Computed values

Task: estimate the r²SCAN result for the 197Au Mössbauer effect in Ag₃AuF₆ (space group P2₁/c).
Answer: nuclear quadrupole splitting of Au -2.69 mm/s, Au-site Vzz -25.3 ×10²¹ V/m² and Au-site field-gradient asymmetry parameter 0.08